Pt₂PdSi [Fmmm] was studied in r2SCAN meta-GGA, where its density equals 15.01 g/cm³, its mean distance to the nearest neighbour equals 2.489 Å, its lattice constant a equals 7.669 Å, its lattice constant b equals 7.676 Å, its lattice constant c equals 7.887 Å and its mean distance from the Si site to its 12 nearest neighbours equals 2.755 Å. Within r2SCAN+D4, MgCd₆O₇ [Imm2] is found to have a volume of 15.4 Å³/atom.